Computed values

formula; theory; remark; total energy with respect to the P63/mmc structure [meV per atom]
cubic BN; PET-OMat-S (machine-learned potential); doubtful: it includes the strain energy of another functional's geometry; 34.36